elemental iron (Im-3m, No. 229), interstitial H (H_i), FM, lowest-energy site, H coordinated by 4 Fe / RPBE / minimum H-Fe distance: 1.67 Å / distance from H to the nearest ideal Fe lattice site: 1.60 Å